First-principles data

crystal & symmetry & system & method & calculated smallest direct gap [eV] \\
\hline
NbSbP2O10 & P4mm & under biaxial strain of -1.6% in the (001) plane & HSE06 & 3.777 \\